Within LAK on r²SCAN geometries, a Zn atom (neighbours O at 1.91, 1.94 and 1.96 Å; nearest metal Zn at 2.82 Å; 1.89 Å from the defect) at an O vacancy (charge +1; the missing O was bonded to 2 In and 2 Zn; nearest metals Zn at 1.8 Å, Zn at 1.9 Å, In at 2.2 Å, In at 2.6 Å and Ga at 3.3 Å) in amorphous 2:1:2 indium-gallium-zinc oxide (remark: not checked against measurements; a learned potential made the glass; it may ionize in a larger cell; the isotropic part lacks core polarization; this form is never the stable one in HSE06) is found to have an isotropic ⁶⁷Zn hyperfine coupling constant of 153 MHz, a ⁶⁷Zn hyperfine principal value (smallest in magnitude) of 142 MHz, a zinc-67 principal hyperfine parameter A of intermediate magnitude of 147 MHz and a principal ⁶⁷Zn hyperfine coupling constant of largest magnitude of 169 MHz.
parallel-stacked 4-layer WS₂ with an AbA BcB AbA BcB sequence (sites lettered from the bottom, anions in capitals, in an applied vertical field D/ε0, positive upward, atoms held fixed) was studied in rev-vdW-DF2 (remark: not checked against measurements), where its out-of-plane electronic polarizability per unit area divided by ε_0 (slope of potential step vs. field) equals 20.80 Å.
Within B2GP-PLYP-D3(BJ)//ωB97X-D3(BJ), gaseous WHF3 (name: trifluorohydridotungsten) (remark: not checked against measurements; a ground state's spin is unsure) is found to have an EA_adiab of 1.44 eV and an anion vertical detachment energy of 2.51 eV.
The Mg-B pair (Mg on Cu's site and interstitial B) in Cu [Fm-3m] (108-site supercell) was studied in RPBE on rescaled r²SCAN geometries (remark: not checked against measurements; the lone B has another site of nearly the same energy; only an order of magnitude, with no vibrational entropy), where its log₁₀ K_eq for the pairing reaction X + Y ⇌ XY at 100 °C (dilute limit, concentrations normalized per host atom) equals 3.1 and its log₁₀ K_eq for the pairing reaction X + Y ⇌ XY at 400 °C (dilute limit, concentrations normalized per host atom) equals 2.2.